Computed values

orthorhombic AuCuZn₂ (space group Pmmn, No. 59)
functional: PET-OMat-S (machine-learned potential)
formation energy per atom: -0.2 eV/atom